Simulation summary

We ran PET-OMat-S+D3(BJ) (machine-learned potential) on ordered Sb<sub>2</sub>Se<sub>1.5</sub>Te<sub>1.5</sub> [P2/m] and found that its volume is 29.0 Å³ per atom.

When the (010) surface of AuCu<sub>3</sub>Sn<sub>4</sub> [C2/m] (film 6.4 angstroms in thickness) is calculated with PET-OMat-S (machine-learned potential), the surface energy is 0.74 J/m².

We ran GGA-PBE on HfZrV<sub>4</sub>H<sub>8</sub> [I-4] and found that its energy of formation is -0.32 eV per atom.

When the (111) surface of face-centered cubic metallic rhodium (film 11.1 angstroms in thickness) is calculated with MEAM (force field), the surface energy is 2.60 J/m².

We ran GGA-PBEsol on a neutral Se antisite on the Pb site (next to 5 S and 1 Se) in Pb<sub>3</sub>S<sub>2</sub>Se [P-1] (36-site supercell, all Δμ = 0 relative to the elemental phases) and found that its defect formation energy is 2.50 eV.

When the (11-20) surface of ordered AlAs<sub>0.5</sub>Sb<sub>0.5</sub> [P3m1] (film 8.4 angstroms in thickness) is calculated with GGA-PBE (remark: doubtful: it includes the strain energy of another functional's geometry), the surface energy is 0.50 J/m².

We ran GGA-PBEsol on the (010) surface of ordered Ta<sub>0.75</sub>Nb<sub>0.25</sub>C [C2/m] (film 6.3 angstroms in thickness) and found that its density of states within about 0.2 eV of the Fermi level is 0.409 states/eV per atom.

We ran HSE06@PBE on a neutral vacant Te site (next to 3 Bi and 3 Ge) in a sheet of GeBi<sub>2</sub>Te<sub>4</sub> (28-atom simulation cell, biaxially strained in-plane by +3%) (remark: doubtful) and found that its electron affinity is 4.34 eV.

When the (0001) surface of Re<sub>3</sub>Ni [P6<sub>3</sub>/mmc] (film 8.7 angstroms in thickness) is calculated with GGA-PBE, the density of states within about 0.2 eV of the Fermi level is 0.622 states/eV per atom.

We ran GGA-PBE on WNbSi<sub>4</sub> [I4<sub>1</sub>/amd] and found that its density of states within about 0.4 eV of the Fermi level is 0.266 states/eV per atom.

We ran GGA-PBEsol on the (311) surface of fluorite-type CoSi2 [Fm-3m] (4.8 Å film) and found that its surface energy is 2.27 J/m².

We ran r²SCAN on the (010) surface of NbMnP [Pnma] (film 3.6 angstroms in thickness) (remark: doubtful) and found that its work function is 4.32 eV.

We ran PET-OMAD-S (machine-learned potential) on ordered Al<sub>0.75</sub>Ga<sub>0.25</sub>As [Pm-3m] and found that its volume is 18.2 Å³ per atom.

When an Al dopant on a B site (site 3 of 3) in hP12-tungsten diboride (dopant: Al, 3.12%) is calculated with GGA-PBEsol, the density of states within about 0.4 eV of the Fermi level is 0.281 states/eV per atom.

When the (11-20) surface of Si<sub>4</sub>C [R3m] (film 3.5 angstroms in thickness) is calculated with DFT-LDA, the electron affinity is 4.53 eV.

We ran GGA-PBEsol on the (11-20) surface of ordered ZnS<sub>0.8</sub>Se<sub>0.2</sub> [R3m] (film 7.7 angstroms in thickness) and found that its ionization potential is 6.02 eV.